HSE06 run on Y₂Ag₂TeS₃ (space group Cm) finished: calculated band gap = 1.6 eV
LDA run on Y3Sc2In2N7 (space group R3m), Ca substituting for Y (site 1 of 3), 1 in 9 (remark: doubtful: it includes the strain energy of another functional's geometry) finished: substitution energy = 2.3 eV
r²SCAN run on InGaAl2N4 (space group P3m1), neutral In vacancy (site 2 of 2), 48-atom cell finished: net spin moment of the cell = 3 μB, largest spin moment on one atom = 0.661 μB
r²SCAN run on NbNiSn (space group F-43m), (110) surface, 10.5 Å film finished: calculated band gap = 0.0 eV